[py-sc-fermi, on r2SCAN's energies with HSE06's band edges] NdZnSbO in P4/nmm, no. 129 (remark: or more): log10 of the dissolved acceptor concentration in cm⁻³ = 20.8